When the dissociation of adsorbed Si3H8 into adsorbed SiH3SiH2 and SiH3 on the Ni/Si-terminated NiSi(111) surface bearing 8.6 CO per nm² (cell cross-section 1.16 nm^2) is calculated with harmonic transition-state theory on optB88-vdW//rev-vdW-DF2 (remark: the same calculation in rev-vdW-DF2 missed its lab check on clean surfaces' barriers; the surface itself rearranges; the layer rearranges into a higher form than its reference, and a lower one may exist; the barrier may be too high, as the path starts above the reactants' lowest state), the log10 of the site-normalized backward rate constant in s⁻¹ at unit coverages, 300 °C is -15.3.
We ran harmonic transition-state theory on rev-vdW-DF2 on the TiSi2(111) surface reaction SiH3CH3* → SiH2CH3* + H* (C54 structure, Si-terminated slab, 17.6 at./nm² of preadsorbed Ti) (cell cross-section 1.36 nm^2) (remark: this method missed its lab check on clean surfaces' barriers; the program warned about an electronic state; an adsorbed state may be short-lived) and found that its log10 of the site-normalized backward rate constant in s⁻¹ at unit coverages, 300 °C is 6.2.
We ran harmonic transition-state theory on optB88-vdW//rev-vdW-DF2 on H scission step BH2OC(CF3)(CHC(CF3)(O))* → BHOC(CF3)(CHC(CF3)(O))* + H* on the (211) facet of Ir (remark: the same calculation in rev-vdW-DF2 missed its lab check on barriers; the barrier may be far too high, as the path may not begin at the reactant's lowest pose) and found that its log10 of the site-normalized backward rate constant in s⁻¹ at unit coverages, 300 °C is 4.1.
When the reaction TiCp2* + H* → Ti(Cp)* + CpH* on Si-terminated TiSi(210) (axes b < c < a) is calculated with harmonic transition-state theory on RPBE//rev-vdW-DF2 (remark: the path may rise further; only an estimate, as no saddle converged), the log10 of the site-normalized backward rate constant in s⁻¹ at unit coverages, 300 °C is 2.9.
When the reaction Hf(CH3)2Cp2* → Hf(CH2)(CH3)Cp2* + H* on Hf/N-terminated HfN(100) is calculated with harmonic transition-state theory on optB88-vdW//rev-vdW-DF2 (remark: the same calculation in rev-vdW-DF2 missed its lab check on barriers; the barrier may be too low, as DFT didn't follow the whole path), the log10 of the site-normalized backward rate constant in s⁻¹ at unit coverages, 300 °C is -2.5 and the log10 of the reactive sticking probability at 300 °C is -4.2.
When the reaction Ru(C6H6)(chd)* + O* → Ru(cyclo[CH2CHCHCHCHCH])(C6H6)* + OH* on Ru(0001) (chd: 1,3-cyclohexadiene) is calculated with harmonic transition-state theory on RPBE//rev-vdW-DF2 (remark: an adsorbate's ring lies on the surface, and has nearly left its metal), the log10 of the site-normalized backward rate constant in s⁻¹ at unit coverages, 300 °C is -4.6.
We ran harmonic transition-state theory on optB88-vdW//rev-vdW-DF2 on the elementary step Si3H8* → SiH3SiH2* + SiH3* over the Si termination of CoSi2(111) in the presence of preadsorbed cobalt (5.4 atoms/nm²) (cell cross-section 1.12 nm^2) (remark: the same calculation in rev-vdW-DF2 missed its lab check on clean surfaces' barriers; the program warned about an electronic state; the path may rise further; only an estimate, as no saddle converged) and found that its log10 of the site-normalized backward rate constant in s⁻¹ at unit coverages, 300 °C is -7.1 and its log10 of the reactive sticking probability at 300 °C is 0.0.
We ran harmonic transition-state theory on r2SCAN+rVV10//rev-vdW-DF2 on the reaction ScCp2Cl* → Sc(cyclo[CCHCHCHCH])CpCl* + H* on Al/Sc-terminated Al3Sc(111) (remark: the same calculation in rev-vdW-DF2 missed its lab check on barriers; an adsorbate's ring lies on the surface, and has nearly left its metal) and found that its log10 of the site-normalized backward rate constant in s⁻¹ at unit coverages, 300 °C is -0.3.
We ran harmonic transition-state theory on optB88-vdW//rev-vdW-DF2 on dissociation of adsorbed SiH3Cl into SiH2Cl* and H* on Si-terminated MoSi2(112) (tetragonal phase) bearing 1.8 C6H6 per nm² (cell cross-section 1.65 nm^2) (remark: the same calculation in rev-vdW-DF2 missed its lab check on clean surfaces' barriers; an adsorbed state may be short-lived; DFT didn't follow the whole path) and found that its log10 of the site-normalized backward rate constant in s⁻¹ at unit coverages, 300 °C is 3.4.
When the reaction Cu(dmap)2* → Cu(dmap)* + dmap* on Al/Cu-terminated θ-CuAl2(101) (dmap: 1-dimethylamino-2-propoxide) is calculated with harmonic transition-state theory on r2SCAN+rVV10//rev-vdW-DF2 (remark: the same calculation in rev-vdW-DF2 missed its lab check on barriers; it probably has a faster way to split), the log10 of the site-normalized backward rate constant in s⁻¹ at unit coverages, 300 °C is -1.9 and the log10 of the reactive sticking probability at 300 °C is 0.0.
We ran harmonic transition-state theory on RPBE//rev-vdW-DF2 on the dissociation of adsorbed CCHCC into adsorbed CCHC and adsorbed carbon on the Si-terminated HfSi(210) surface (axis setting b < c < a) (remark: the surface itself rearranges) and found that its log10 of the site-normalized backward rate constant in s⁻¹ at unit coverages, 300 °C is 5.1.
When the reaction Al(CH3CH(CH2)CH3)2(MeCp)* → Al(CH3CH(CH2)CH3)2* + (MeCp)* on Al-terminated D023-ZrAl3(110) is calculated with harmonic transition-state theory on RPBE//rev-vdW-DF2, the log10 of the site-normalized backward rate constant in s⁻¹ at unit coverages, 300 °C is 3.5 and the log10 of the reactive sticking probability at 300 °C is -11.4.
When HCOOH* → HCOO* + H* on Mo(110) precovered with 4.5 N(CH3)2/nm² (cell cross-section 1.12 nm^2) is calculated with harmonic transition-state theory on RPBE//rev-vdW-DF2 (remark: the layer rearranges into a higher form than its reference, and a lower one may exist; an adsorbed state may be short-lived; the barrier may be too high, as the path starts above the reactants' lowest state), the log10 of the site-normalized backward rate constant in s⁻¹ at unit coverages, 300 °C is 4.4.
We ran harmonic transition-state theory on RPBE//rev-vdW-DF2 on SiHCl3(ads) → SiHCl2(ads) + Cl(ads) on NbSi2(10-12) (Si termination, I precoverage 5.2 nm⁻²) (cell cross-section 1.53 nm^2) and found that its log10 of the site-normalized backward rate constant in s⁻¹ at unit coverages, 300 °C is -8.2 and its log10 of the reactive sticking probability at 300 °C, assuming no blocking by the layer is -26.6.
We ran harmonic transition-state theory on r2SCAN+rVV10//rev-vdW-DF2 on the reaction Al(CH3)2(Cp)* → Al(CH3)2* + (Cp)* on Al-terminated Ni2Al3(10-11) (remark: the same calculation in rev-vdW-DF2 missed its lab check on barriers) and found that its log10 of the site-normalized backward rate constant in s⁻¹ at unit coverages, 300 °C is 7.5 and its log10 of the reactive sticking probability at 300 °C is 0.0.
When the reaction Ta(NH2)Cp(CO)2* → TaCp(CO)2* + NH2* on N-terminated ε-TaN(10-11) is calculated with harmonic transition-state theory on RPBE//rev-vdW-DF2 (remark: a pose with a barely broken bond is lower; further bonds break past the saddle), the log10 of the site-normalized backward rate constant in s⁻¹ at unit coverages, 300 °C is 1.9.
We ran harmonic transition-state theory on optB88-vdW//rev-vdW-DF2 on the elementary step Si3H8* → SiH3SiH2* + SiH3* over the Si termination of Mo3Si(110) in the presence of preadsorbed iodine (5.9 atoms/nm²) (cell cross-section 1.35 nm^2) (remark: the same calculation in rev-vdW-DF2 missed its lab check on clean surfaces' barriers; an adsorbed state may be short-lived; the layer rearranges into a higher form than its reference, and a lower one may exist; no saddle, and the path may rise further) and found that its log10 of the site-normalized backward rate constant in s⁻¹ at unit coverages, 300 °C is 4.6.
When SiH3Cl* → SiH2Cl* + H* on TaSi2(10-12), Si-terminated, 7.9 CH3 nm⁻² precoverage (cell cross-section 1.53 nm^2) is calculated with harmonic transition-state theory on RPBE//rev-vdW-DF2 (remark: the surface itself rearranges; the layer has a lower arrangement that the search missed), the log10 of the site-normalized backward rate constant in s⁻¹ at unit coverages, 300 °C is 3.8.
When the reaction Sc(Me-amd)Cp2* → ScCp2* + Me-amd* on Sc/Si-terminated ScSi(010) (axes c < a < b) (Me-amd: N,N'-dimethylacetamidinate) is calculated with harmonic transition-state theory on r2SCAN+rVV10//rev-vdW-DF2 (remark: the same calculation in rev-vdW-DF2 missed its lab check on barriers), the log10 of the site-normalized backward rate constant in s⁻¹ at unit coverages, 300 °C is 2.5 and the log10 of the reactive sticking probability at 300 °C is 0.0.
We ran harmonic transition-state theory on rev-vdW-DF2 on the reaction Rh(EtCp)* + O* → Rh(cyclo[C(CHCH3)CHCHCHCH])* + OH* on Rh(100) (remark: this method missed its lab check on barriers; an adsorbate's ring lies on the surface, and has nearly left its metal; the barrier may be too low, as DFT didn't follow the whole path) and found that its log10 of the site-normalized backward rate constant in s⁻¹ at unit coverages, 300 °C is 0.5.
When the reaction CH2* → CH* + H* on Al/Rh-terminated RhAl(110) precovered with 5.9 Al(CH3) per nm² (1.01 nm² cell) is calculated with harmonic transition-state theory on r2SCAN+rVV10//rev-vdW-DF2 (remark: the same calculation in rev-vdW-DF2 missed its lab check on clean surfaces' barriers; an adsorbed state may be short-lived; the surface itself rearranges; only an estimate, as no saddle converged), the log10 of the site-normalized backward rate constant in s⁻¹ at unit coverages, 300 °C is 3.4.
We ran harmonic transition-state theory on RPBE//rev-vdW-DF2 on Ni(CO)4* dissociation to Ni(CO)3* and CO* on Al–Ni-terminated NiAl(110) with an adlayer of 12.8 Al atoms nm⁻² (cell cross-section 0.94 nm^2) (remark: the surface itself rearranges; the saddle has no imaginary mode on a rigid slab) and found that its log10 of the site-normalized backward rate constant in s⁻¹ at unit coverages, 300 °C is 1.7.
When the reaction SiH2Cl2* → SiH2Cl* + Cl* on Si-terminated MnP-type RhSi(011) (axes b < a < c) precovered with 8.8 Cl per nm² (cell cross-section 1.58 nm^2) is calculated with harmonic transition-state theory on RPBE//rev-vdW-DF2 (remark: the layer rearranges into a higher form than its reference, and a lower one may exist; an adsorbed state may be short-lived), the log10 of the site-normalized backward rate constant in s⁻¹ at unit coverages, 300 °C is 3.8.
We ran harmonic transition-state theory on optB88-vdW//rev-vdW-DF2 on the reaction H2* + Cl* → HCl* + H* on Ru/Si-terminated CsCl-type RuSi(110) precovered with 8.2 Cl per nm² (cell cross-section 0.97 nm^2) (remark: the same calculation in rev-vdW-DF2 missed its lab check on clean surfaces' barriers; the surface itself rearranges; the layer rearranges into a lower form than its reference; the layer has a lower arrangement that the search missed; the layer rearranges into a higher form than its reference, and a lower one may exist; the search may have missed a lower arrangement of the layer) and found that its log10 of the site-normalized backward rate constant in s⁻¹ at unit coverages, 300 °C is 4.4.
When the reaction Ti(N(CH3)2)3(NH2)(Cp)* → Ti(N(CH3)2)3(Cp)* + NH2* on N/Ti-terminated TiN(100) is calculated with harmonic transition-state theory on RPBE//rev-vdW-DF2, the log10 of the site-normalized backward rate constant in s⁻¹ at unit coverages, 300 °C is 12.8.
When the elementary step SiH2I* → SiH2* + I* on the Si-terminated ZrSi2(021) surface, axes c < a < b is calculated with harmonic transition-state theory on r2SCAN+rVV10//rev-vdW-DF2 (remark: the same calculation in rev-vdW-DF2 missed its lab check on barriers), the log10 of the site-normalized backward rate constant in s⁻¹ at unit coverages, 300 °C is 3.5.
We ran harmonic transition-state theory on r2SCAN+rVV10//rev-vdW-DF2 on the reaction AlH(Cp)* → AlH* + (Cp)* on Al/Ru-terminated RuAl(110) (remark: the same calculation in rev-vdW-DF2 missed its lab check on barriers; the slab's lower magnetic state isn't used) and found that its log10 of the site-normalized backward rate constant in s⁻¹ at unit coverages, 300 °C is 7.8.
When the surface reaction SiH2I2_ads → SiHI2_ads + H_ads on Ti5Si3(0001), Si/Ti termination is calculated with harmonic transition-state theory on RPBE//rev-vdW-DF2 (remark: the program warned about an electronic state; the barrier may be too low, as DFT didn't follow the whole path; it probably has a faster way to split), the log10 of the site-normalized backward rate constant in s⁻¹ at unit coverages, 300 °C is -0.4 and the log10 of the reactive sticking probability at 300 °C is 0.0.
We ran harmonic transition-state theory on rev-vdW-DF2 on the reaction H2* + Cl* -> HCl* + H* on aluminum/cobalt-terminated CoAl(110) precovered with 7.7 Cl/nm² (cell cross-section 0.91 nm^2) (remark: this method missed its lab check on clean surfaces' barriers; DFT didn't follow the whole path) and found that its log10 of the site-normalized backward rate constant in s⁻¹ at unit coverages, 300 °C is 6.3.
When the reaction [CH3][N]1[SiH]2[N]([CH3])[C]12[CH3]* → [CH3][N]1[Si]2[N]([CH3])[C]12[CH3]* + H* on Ni(111) is calculated with harmonic transition-state theory on optB88-vdW//rev-vdW-DF2 (remark: the same calculation in rev-vdW-DF2 missed its lab check on barriers; it probably has a faster way to split), the log10 of the site-normalized backward rate constant in s⁻¹ at unit coverages, 300 °C is 10.3 and the log10 of the reactive sticking probability at 300 °C is 0.0.
When the reaction MoCp2* + H* → Mo(Cp)* + CpH* on Mo/N-terminated β-Mo2N(001) is calculated with harmonic transition-state theory on optB88-vdW//rev-vdW-DF2 (remark: the same calculation in rev-vdW-DF2 missed its lab check on barriers; a lower path, on which other bonds change too, may exist; only an estimate, as no saddle converged), the log10 of the site-normalized backward rate constant in s⁻¹ at unit coverages, 300 °C is -6.5.
We ran harmonic transition-state theory on optB88-vdW//rev-vdW-DF2 on the reaction Ni(EtCp)2* → Ni(cyclo[C(CHCH3)CHCHCHCH])(EtCp)* + H* on Ni-terminated δ-Ni2Si(100) (axes b < a < c) (remark: the same calculation in rev-vdW-DF2 missed its lab check on barriers; an adsorbate's ring lies on the surface, and has nearly left its metal) and found that its log10 of the site-normalized backward rate constant in s⁻¹ at unit coverages, 300 °C is -11.0.